Q: What does DFT-HSE06 give for antifluorite Rb₂Se?
A: The calculated bandgap is 2.75 eV.

Q: What does DFT (LDA) give for trigonal Cu1 Pd2 Sb1 [P3m1]?
A: The calculated bandgap is 0.00 eV.